First-principles data

| crystal | space group | case | functional | result |
|---|---|---|---|---|
| Ca2AgIn | P4/mmm | - | PET-OMat-S (machine-learned potential) | frequency of the lowest Γ-point optical mode (negative values denote imaginary frequencies) 69.43 cm⁻¹ |
| AgCuZnSiSe4 | I-4 | - | PET-OMat-S (machine-learned potential) | frequency of the lowest Γ-point optical mode (negative values denote imaginary frequencies) 47.37 cm⁻¹ |
| BaSrSbF | P4/nmm | - | r2SCAN+D4 | frequency of the lowest Γ-point optical mode (negative values denote imaginary frequencies) 33.06 cm⁻¹ |
| EuLa2O4I | P4/mmm | - | DFT-HSE06 | frequency of the lowest Γ-point optical mode (negative values denote imaginary frequencies) 37.16 cm⁻¹ |
| Ba2Au3Si | Pmm2 | - | DFT-PBEsol | frequency of the lowest Γ-point optical mode (negative values denote imaginary frequencies) 51.34 cm⁻¹; electron-phonon coupling constant λ 0.600; electronic MFP λe (T = 300 K) 4.101 nm |
| CaAuZn2 | R3m | - | DFT-PBEsol | frequency of the lowest Γ-point optical mode (negative values denote imaginary frequencies) 40.22 cm⁻¹; phonon contribution to the basal-plane electrical resistivity at room temperature 19.11 uOhm cm; phonon resistivity ρph parallel to c at room temperature 51.69 uOhm cm; electron-phonon coupling constant λ 0.912; electronic MFP λe (T = 300 K) 4.499 nm |
| white tin (tin) | - | [001] axis strained by +1%, remaining dimensions unchanged | DFT (LDA) | frequency of the lowest Γ-point optical mode (negative values denote imaginary frequencies) 48.81 cm⁻¹ |
| P2Se | P21/m | +1.5% biaxial strain in the (001) plane | rVV10 | frequency of the lowest Γ-point optical mode (negative values denote imaginary frequencies) 58.29 cm⁻¹ |